According to transition-state theory on ωB97M(2)//PBE0-D3(BJ), the gas-phase reaction Ru(Me-amd)3 + H2O → Ru(OH)(Me-amd)2 + HMe-amd (Me-amd: N,N'-dimethylacetamidinato) (remark: not checked against measurements; the saddle lies below the separated products; the barrier from the reactants' complex may be much higher) has a log10 of the rate per molecule in s⁻¹ under 100 Pa of the co-reactant (200 °C) of -1.9, a log10 of the rate per molecule in s⁻¹ under 100 Pa of the co-reactant (300 °C) of 0.2 and a log10 of the rate per molecule in s⁻¹ under 100 Pa of the co-reactant (400 °C) of 0.6. According to transition-state theory on r2SCAN-D4//PBE0-D3(BJ), the gas-phase reaction Sc(OMe)3 + NH3 → Sc(NH2)(OMe)2 + MeOH (remark: not checked against measurements; the saddle lies below the separated products; the reactants first form a complex; the barrier from the reactants' complex may be much higher) has a log10 of the rate per molecule in s⁻¹ under 100 Pa of the co-reactant (200 °C) of -0.4 and a log10 of the rate per molecule in s⁻¹ under 100 Pa of the co-reactant (300 °C) of 1.1. According to transition-state theory on ωB97M-V//PBE0-D3(BJ), the gas-phase reaction Fe(Me-amd)3 + H2O → Fe(OH)(Me-amd)2 + HMe-amd (Me-amd: N,N'-dimethylacetamidinato) (remark: not checked against measurements; the saddle lies below the separated products; a ground state's spin is unsure; the barrier from the reactants' complex may be much higher) has a log10 of the rate per molecule in s⁻¹ under 100 Pa of the co-reactant (200 °C) of 0.6, a log10 of the rate per molecule in s⁻¹ under 100 Pa of the co-reactant (300 °C) of 0.8 and a log10 of the rate per molecule in s⁻¹ under 100 Pa of the co-reactant (400 °C) of 1.0. According to transition-state theory on ωB97M-V//PBE0-D3(BJ), the gas-phase reaction Mg(OtBu)2 + NH3 → Mg(NH2)(OtBu) + tBuOH (remark: not checked against measurements; the saddle lies below the separated products; the reactants first form a complex; the barrier from the reactants' complex may be much higher) has a log10 of the rate per molecule in s⁻¹ under 100 Pa of the co-reactant (200 °C) of 3.1, a log10 of the rate per molecule in s⁻¹ under 100 Pa of the co-reactant (300 °C) of 4.2 and a log10 of the rate per molecule in s⁻¹ under 100 Pa of the co-reactant (400 °C) of 5.0. At the transition-state theory on CCSD(T)//PBE0-D3(BJ) level, the gas-phase reaction CrCp2 + HF → CrCpF + CpH (remark: not checked against measurements; a ground state's spin is unsure; the program warned about an electronic state; the products need a change of spin; the barrier from the reactants' complex may be much higher) shows a log10 of the rate per molecule in s⁻¹ under 100 Pa of the co-reactant (200 °C) of -10.1, a log10 of the rate per molecule in s⁻¹ under 100 Pa of the co-reactant (300 °C) of -7.7 and a log10 of the rate per molecule in s⁻¹ under 100 Pa of the co-reactant (400 °C) of -6.1. According to transition-state theory on r2SCAN-D4//PBE0-D3(BJ), the gas-phase reaction FeCp2 + NH3 → FeCp(NH2) + CpH (remark: not checked against measurements; the products need a change of spin; the barrier from the reactants' complex may be much higher) has a log10 of the rate per molecule in s⁻¹ under 100 Pa of the co-reactant (200 °C) of -19.6 and a log10 of the rate per molecule in s⁻¹ under 100 Pa of the co-reactant (300 °C) of -15.5. According to transition-state theory on r2SCAN-D4//PBE0-D3(BJ), the gas-phase reaction Rh(Me-amd)(C2H4)2 + H2 → RhH(C2H4)2 + HMe-amd (Me-amd: N,N'-dimethylacetamidinato) (remark: not checked against measurements; the saddle lies below the separated products; oxidative addition wasn't searched) has a log10 of the rate per molecule in s⁻¹ under 100 Pa of the co-reactant (300 °C) of -2.4 and a log10 of the rate per molecule in s⁻¹ under 100 Pa of the co-reactant (400 °C) of -1.6.